First-principles data

Formula & Space group & Case & Method & Remark & Result \\
\hline
Sc4Au3Sn & R-3m & (10-10) surface, 4.2 Å film & r²SCAN & - & mean distance to the nearest neighbour 2.762 Å; distance between the film's outermost nuclei 3.261 Å; shortest distance between two atoms 2.657 Å \\
In8Al8S15I & Cm, No. 8 & - & LDA & - & density of states within about 0.4 eV of the Fermi level 0.056 states/eV per atom \\
AgBS2 & I-42d & - & LDA & - & volume 15.3 Å³/atom \\
ZrTi4NbN6 & P3m1 & neutral O interstitial, 48-atom cell & r²SCAN+D3(BJ)-ATM & - & density of states within about 0.4 eV of the Fermi level 0.365 states/eV per atom \\
Pd4Ag2Cu3 & C2/m, No. 12 & - & HSEsol & - & density of states within about 0.4 eV of the Fermi level 0.269 states/eV per atom \\
CuInGa3 & P2_1/m, No. 11 & (010) facet, t_film = 3.9 Å & HSE06 & doubtful: it includes the strain energy of another functional's geometry & surface energy 0.65 J/m2 \\
CdAuIn & F-43m, No. 216 & - & revTPSS & - & density of states within about 0.4 eV of the Fermi level 0.342 states/eV per atom \\
Ag2ZnSiTe4 & I-4, No. 82 & I_Te center, site fraction 1/20 & AM05 & doubtful: the moment doesn't fit the electron count, so bands are partly filled on this k-mesh & computed widest gap near the Fermi level 0.364 eV; computed gap between filled and empty levels 0.000 eV \\
Tl3Cd2I7 & Pbam, No. 55 & (010) facet, t_film = 14.7 Å & r²SCAN & doubtful: it includes the strain energy of another functional's geometry & surface energy 0.10 J/m2 \\
Nb3Au2 & I4/mmm, No. 139 & Sb_Au center, site fraction 1/10 & vdW-DF-cx & doubtful: it includes the strain energy of another functional's geometry & substitution energy 0.50 eV \\
CuBC4N4 & P-43m, No. 215 & W_Cu center, site fraction 1/4 & MACE-MPA-0 (machine-learned potential) & - & substitution energy 2.09 eV \\
PdNb2S3Se3 & Cm, No. 8 & freestanding sheet, 1 ML & LDA & doubtful & work function 5.54 eV \\
Nb2VAu2 & I4/mmm & (001) surface, 15.2 Å film & mBEEF & - & density of states within about 0.2 eV of the Fermi level 0.778 states/eV per atom \\
LaYGeSe & R3m & (11-20) surface, 8.4 Å film & PBEsol & - & density of states within about 0.2 eV of the Fermi level 0.576 states/eV per atom \\
Mg2MnNi3 & P6_3/mmc, No. 194 & (10-10) facet, t_film = 12.7 Å & r²SCAN & - & surface energy 1.65 J/m2 \\
Sn6SiGe7 & R3m, No. 160 & - & SevenNet-l3i5+D3(BJ) (machine-learned potential) & - & bulk modulus 56 GPa \\
Mg3VRh4 & R-3m, No. 166 & (10-10) facet, t_film = 6.2 Å & rev-vdW-DF2 & doubtful: it includes the strain energy of another functional's geometry & surface energy 1.98 J/m2 \\
Ba6RhSb2 & P31m, No. 157 & V_Ba^{0} center (11-fold site), periodic cell with 27 atoms & r²SCAN & doubtful: a label or description may not fit the structure that was computed & density of states within about 0.4 eV of the Fermi level 0.695 states/eV per atom \\
Hf4S7Se & - & neutral S vacancy (site 4 of 7) in a sheet, 36-atom cell, from the pure elements & r²SCAN & doubtful: it includes the strain energy of another functional's geometry & formation energy 4.06 eV \\
K2HgSnSe4 & I-42m, No. 121 & Au_Hg center, site fraction 1/4 & HSE06 & - & substitution energy 1.64 eV \\
Ba4AgIn & P4/mmm, No. 123 & (101) facet, t_film = 15.9 Å & PBEsol & - & density of states within about 0.2 eV of the Fermi level 1.118 states/eV per atom \\
LaRhSiN & P4/nmm, No. 129 & - & r²SCAN+SOC & - & volume 16.4 Å³/atom \\
Sc2ZrPd & P4/mmm, No. 123 & Sc_Zr^{0} center, periodic cell with 32 atoms & vdW-DF3-opt2 & - & density of states within about 0.4 eV of the Fermi level 1.127 states/eV per atom \\
Ce2N2Se & P-3m1, No. 164 & (10-11) facet, t_film = 9.1 Å & r²SCAN & - & ionization energy 2.70 eV \\
stannite Cu2FeSnS4 & - & (100) facet, t_film = 13.5 Å & HSE06 & not the ground state; doubtful & electron affinity 5.47 eV \\
PdCo2NiGe2 & P3m1, No. 156 & (11-20) facet, t_film = 6.0 Å & r²SCAN & doubtful & work function 4.69 eV \\
InCrO2 & R-3m, No. 166 & (11-20) facet, t_film = 9.0 Å & HSE06 & - & electron affinity 3.59 eV \\
IrCo2Al4 & R-3m, No. 166 & N_i^{0} center, periodic cell with 28 atoms & PBEsol & - & density of states within about 0.4 eV of the Fermi level 0.582 states/eV per atom \\
Zr8C3N2 & C2/m, No. 12 & (110) facet, t_film = 5.6 Å & HSE06 & - & computed band gap 0.00 eV \\
PdAu12Ag3 & P4/mmm, No. 123 & V_Ag^{0} center (site 1 of 2), 32 atoms per supercell, pure elements as reference & r²SCAN & - & formation energy 0.64 eV \\
Pb2STe & P-1, No. 2 & V_Pb^{0} center (next to 3 S and 3 Te), 32 atoms per supercell, pure elements as reference & LDA & doubtful: it includes the strain energy of another functional's geometry & formation energy 1.80 eV \\
Nb5TiC6 & C2/m, No. 12 & V_Nb^{0} center (site 3 of 3), periodic cell with 36 atoms & HISS & - & density of states within about 0.4 eV of the Fermi level 0.218 states/eV per atom \\